Simulation summary

At the ωB97M-V//ωB97X-D3(BJ) level, NbOF⁺ formation from gas-phase NbO2F (e⁻ + NbO2F → NbOF⁺ + O + 2e⁻) (remark: not checked against measurements) shows a thermodynamic threshold (T = 0 K) of 14.60 eV. According to DD-PBE0 on HSE06 geometries, the (O_N–F_i) defect complex in gallium nitride (GaN) (charge +1, spin 1/2, about C1 symmetry, nucleus: Ga with 4 N at 1.94 to 1.95 Å, 1.95 Å from the atom with the most spin) (remark: this charge is never the stable one) has a ⁶⁹Ga quadrupole coupling constant of 15.9 MHz and a Voronoi atomic spin population ρ of -0.007 electrons. At the HSE06 level, orthorhombic rhenium phosphide (Re2P) [Pnma] (r2SCAN structure, axes b < a < c) shows a Sharvin conductance per unit area through the (001) plane of 0.586 ×10¹⁵ S/m², a Sharvin conductance per unit area through the (100) plane of 0.456 ×10¹⁵ S/m², a Sharvin conductance per unit area through the (010) plane of 0.569 ×10¹⁵ S/m², a Sharvin conductance per unit area through the (110) plane of 0.533 ×10¹⁵ S/m², a Sharvin conductance per unit area through the (101) plane of 0.507 ×10¹⁵ S/m² and a Sharvin conductance per unit area through the (011) plane of 0.585 ×10¹⁵ S/m². According to HSE06 on r2SCAN+rVV10 geometries, Hf-for-Al substitution at the (10-10) 180° domain wall of wurtzite-structure AlN (the zigzag inversion boundary IDB*, at -2% biaxial strain across the polar axis, charge +1, one defect per 92 Å² of wall) (remark: not checked against measurements; uncorrected for its images' field, which can attract the wall) has a defect–domain-wall binding energy (positive = attractive) of 0.020 eV and a magnitude of ΔE between the domains on either side of the wall of 0.000 eV. According to rev-vdW-DF2, the surface reaction SiH3SiHSiH3_ads → SiH3SiH_ads + SiH3_ads on C54 TiSi2(111), Si termination (remark: not checked against measurements) has a reaction energy with each species adsorbed separately of -0.14 eV. According to r2SCAN, the 12 O atoms (those within 4 Å of the defect) at interstitial H (charge -1; as H on metal; nearest metals In at 1.7 Å, In at 2.2 Å, Zn at 2.3 Å, Zn at 3.4 Å and In at 3.5 Å) in amorphous oxide with a metal composition of In:Ga:Zn = 10:1:1 (remark: not checked against measurements; a learned potential made the glass; usually not the lowest form at this charge; includes a lasting rearrangement of the glass; without the cell's charged background, about 0.2 eV higher per unit of positive charge) has a mean O 1s binding energy shift in the initial-state approximation, relative to the same atoms without the defect of 0.06 eV. According to RPBE//rev-vdW-DF2, cubic rhodium phosphide (RhP3) [Im-3] (remark: not checked against measurements) has a harmonic formation enthalpy at 298 K relative to solid Rh and black P of -0.600 eV atom⁻¹. According to r2SCAN+rVV10, the reaction SiHCl3(g) → SiHCl2* + Cl* (dissociative adsorption) at the two atoms of one dimer (bare Si and bare Si) on H-terminated Si(001)-(2×1) apart from the reaction site, with one P atom in the nearest equivalent top-layer site not bonded to the reaction site (no H on P, 2.36 nm² cell) has a d(Si–Si) at the TS (bond formed) of 3.08 Å, a transition-state interatomic distance of the Cl–Si bond made in the reaction of 2.40 Å, a transition-state interatomic distance of the Si–Cl bond broken in the reaction of 2.17 Å and a lower-bound estimate of the transition structure's imaginary frequency of 101 cm-1. According to r2SCAN+rVV10, a C atom (bonded to 2 H, O and C; one of 3 alike) of gaseous triethoxoantimony (Sb(OEt)3) (isolated molecule) has a C–H bond length of 1.10 Å, a C–O bond length of 1.43 Å and an interatomic distance between bonded C atoms of 1.51 Å. At the DD-PBE0 on HSE06 geometries level, Ti on Si's site next to interstitial H in β-Si3N4 [P63/m] (charge 0, spin 1/2, about Cs symmetry, nucleus: N with 2 Si at 1.67 Å and 1 Ti at 1.91 Å, 1.91 Å from the atom with the most spin) shows an isotropic part of the nitrogen-14 hyperfine tensor of -4.79 MHz, a nitrogen-14 anisotropic hyperfine parameter (A∥ − a)/2 of 1.03 MHz, an e²Qq/h (¹⁴N) of 1.20 MHz and a Voronoi atomic spin population ρ of 0.022 electrons. According to scalar-relativistic CCSD(T), a free pair of neutral argon and palladium atoms (lowest electronic state found, head-on collision, by centre-of-mass energy) (remark: not checked against measurements) has a r_min(E = 1000 eV) of 0.572 Å and a r_min(E = 3000 eV) of 0.390 Å. According to r2SCAN+rVV10//PBE0-D3(BJ), the gas-phase reaction Ta((CH3)3CN)(N(CH3)2)3 → Ta((CH3)3CN)(N(CH3)2)2 + N(CH3)2 (remark: not checked against measurements) has a 298 K enthalpy of reaction of 360.7 kJ mol⁻¹. At the r2SCAN level, the (Hf_In–O_i) defect complex in cubic In2O3 (charge +1, on the In site with 6 O at 2.13 to 2.23 Å) shows a Bader charge of one In atom 3.6 Å from the defect center of 1.95 e, a Bader charge of one In atom 3.9 Å from the defect center of 1.94 e, a Bader charge of one O atom 4.0 Å from the defect center of -1.28 e and a Bader charge of one O atom 5.2 Å from the defect center of -1.27 e. At the a mean-field microkinetic model on optB88-vdW//rev-vdW-DF2 (worse than guessing on published processes) level, thermal ALD of Ir on Ir(111) from Ir(MeCp)(cod), then H2 (doses: 10 Pa for 2 s then 100 Pa for 10 s, with 5 s purges, cod: 1,5-cyclooctadiene) (remark: this model missed its lab check; the model has no sink for the precursor's carbon, so any that stays limits growth; self-limited growth, with solid C favoured) shows a net GPC (Ir, 400 °C) of 0.52 atoms/nm². According to r2SCAN-D4//ωB97X-D3(BJ), gaseous NiCp (name: (cyclopentadienyl)nickel) (remark: not checked against measurements; a ground state's spin is unsure) has an adiabatic electron affinity (AEA) of 0.90 eV and an E(neutral) − E(anion) at the anion's equilibrium geometry of 1.09 eV. According to HSE06, N_i in monoclinic indium gallium zinc oxide (InGaZnO4) [P2/m] (with its cations ordered, in the lowest form on its migration path) (remark: a rival form or path lies close; not checked against measurements) has a relaxation volume in charge state +3 with the Fermi level at the valence band maximum of 26.1 Å^3 and a ΔV_rel (q = +3, EF = EC) of 37.1 Å^3. According to r2SCAN, 1/6[11-2](111) slip in cubic BAs [F-43m] (in the glide set, with 2×10²⁰ free electrons per cm³) has a Burgers vector magnitude of the slip of 1.953 Å. According to LAK, V_O defect in a stack of a-SiO2 sandwiched between Pt(111) electrodes (8.5 Å from the electrode's outer plane at interface 1, in the amorphous SiO2, at a site bonded to 2 Si, 9.9×10¹³ per cm²) (remark: one site in one model; includes a wider rearrangement of the stack; run without spin; not checked against measurements) has a defect formation energy at the electrode Fermi level, referenced to O2 molecules of 5.10 eV, an energy change on transferring O from this site to an interstitial site within the gate metal (negative if favorable) of 5.64 eV and an energy change on moving this site's O atom to the closer interface (negative if energetically favorable) of 3.51 eV. According to r2SCAN+rVV10, antipolar orthorhombic (Pbca) Hf0.5Zr0.5O2 with Be on 3.12% of the cation sites and compensating vacancies on 1.56% of the O sites (stress-free, one quasi-random Zr16Hf15BeO63 cell) has an ECN of O of 3.3 and a mean bond length at O sites of 2.107 Å. According to rev-vdW-DF2//r2SCAN+rVV10, the reaction Y* + 3 F* + 3 Si(CH3)3(OCH3)(g) → Y vacancy + Y(OCH3)3(g) + 3 SiF(CH3)3(g) at a top Y atom (originally bonded to 8 F) on YF3(010) (1.66 nm² cell) (remark: r2SCAN+rVV10 missed its lab check on which materials etch) has a ΔE_rxn per atom removed (overall reaction) of 5.78 eV. According to RPBE//rev-vdW-DF2, the conversion of adsorbed Rh(CH2CHCH2)3 and adsorbed oxygen into adsorbed Rh(CH2CHCH2)2 and adsorbed CH2CHCH2O on Rh(111) (remark: a lower path, on which other bonds change too, may exist; only an estimate, as no saddle converged) has a transition-state energy relative to the separately adsorbed reactants of 0.16 eV. According to ωB97M-V/SMD//B3LYP-D4 with no outer waters, the aqueous [Cu(C2H8N2)2]⁺ ion (distorted tetrahedral, singlet, ligand bound by 4 amine N; ligand, in any protonation state: ethylenediamine) has a lowest Wiberg bond order from Cu to the ligand's amine N of 0.13 and a highest Wiberg bond order from Cu to the ligand's amine N of 0.14. At the DD-PBE0 on r2SCAN geometries level, an extra lanthanum atom in amorphous hydrogenated silicon carbide (a-SiC:H) with H content of 42% (mean over cells' lowest sites) (remark: not checked against measurements; the glass is a bond-switching model; charge or spin leaves the guest in some cells) shows an E(+/0) - E_VBM of 2.80 eV. According to r2SCAN+rVV10, anatase TiO2:Zn,H (1 Zn replacing Ti, 2 interstitial H, 8-formula-unit cell) (lowest arrangement found, stress-free, space group P1) (remark: not checked against measurements) has an ECoN(Zn) of 6, a maximum displacement of zinc atoms from their ideal sites of 0.04 Å, a maximum displacement of oxygen atoms from their ideal sites of 0.59 Å, an average distance from H to its bonded neighbors of 0.989 Å, a shortest H–X bond (X = any bonded atom) of 0.989 Å and an ECoN(H) of 1. According to optB88-vdW//rev-vdW-DF2, the reaction SiF* → F* + Si* on Si/Ti-terminated Ti5Si3(0001) (remark: the same calculation in rev-vdW-DF2 missed its lab check; the program warned about an electronic state) has a forward barrier Ea,fwd, referenced to the adsorbed reactant of 0.13 eV. According to r2SCAN ΔSCF, the nearest metal to an H on metal at an O vacancy holding one H (charge +1) in amorphous Ga-Zn oxide (Ga:Zn = 1:5) (remark: not checked against measurements; a learned potential made the glass; without the cell's charged background, about 0.2 eV higher per unit of positive charge; some sites include a lasting rearrangement of the glass) has a Zn 2p binding energy minus its mean value in the defect-free film (averaged over 4 Zn sites) of 0.35 eV, a lowest Zn 2p binding energy shift among 4 Zn sites with respect to the Zn average in the defect-free film of 0.05 eV and a highest Zn 2p core-level shift among 4 Zn sites, relative to the mean Zn 2p binding energy of the defect-free film of 0.70 eV. According to ωB97M-V//ωB97X-D3(BJ), electron ionization of gaseous LaH with loss of a neutral hydrogen atom to leave La⁺ + 2e⁻ (remark: not checked against measurements; spin-contaminated; an atom's spin-orbit lowering may be too small) has a thermodynamic threshold (T = 0 K) of 8.19 eV. At the CCSD(T)//PBE0-D3(BJ) level, the gas-phase reaction SiH3(NEt2) → SiH4 + EtN=CHMe (remark: not checked against measurements) shows a ΔH‡_298K for a single step of 303.1 kJ mol⁻¹. At the HSE06 ΔSCF level, a Zn atom (bonded to 3 O at 1.85 to 1.93 Å; 2.9 Å from the defect's centre; 1.5 Å into the amorphous In3GaZn2O8 from the interface) at an O vacancy with added H (charge +3; 0.3 Å into the amorphous HfO2 from the interface) in a stack of amorphous HfO2/amorphous In3GaZn2O8 heterostructure (remark: atoms' shifts narrowly missed their lab check; one small model of the interface; includes a wider rearrangement of the stack; atoms move off their sites; the passivant doesn't stay bonded at the defect) shows an EB − ⟨EB⟩ for Zn 2p (average taken inside the amorphous In3GaZn2O8 without the defect) of 1.45 eV. At the transition-state theory on r2SCAN+rVV10 level, the reaction O-H* + SiH3Me → O-SiH2Me* + H2 (SiH3Me = methylsilane) on methylated amorphous SiO2 with 2.8 Si-CH3/nm² and 1.4 OH/nm² (model of SiOCH) (1.45 nm² cell, gas at 10 Pa) (remark: not checked against measurements; one patch of a glass that a learned potential made; the slab may have a lower form) shows a log₁₀ of the Arrhenius prefactor for desorption of the gaseous reaction product, in s⁻¹, at 250 °C of 12.2 and a log10 k_des (k_des in s⁻¹) for the gaseous product at 250 °C of 12.7. At the r2SCAN-D4//ωB97X-D3(BJ) level, the gas-phase dissociation SiCl3(NEtMe) → SiCl2(NEtMe) + Cl (remark: not checked against measurements) shows a bond dissociation energy at 0 K of 4.58 eV. According to PBEsol ΔSCF on r2SCAN+rVV10 geometries, an N atom (in H9NSi3; bonded to 3 Si, and to Ti of the surface) of reacted trisilylamine (rearranged) on bare TiN(100) (coverage 0.86 per nm²) (remark: not checked against measurements; other products may be lower) has a work-function-corrected N 1s binding energy shift vs. N with 3 bonded Si neighbours in SiH3(NSi2H6) vapour (Φ of the adsorbate-free surface added) of -2.86 eV.